Computed values

When C4S6 (P21/c) is calculated with r2SCAN+rVV10, the mean Bader atomic volume of carbon is 10.7 Å3 and the mean Bader atomic volume of sulfur is 24.5 Å3.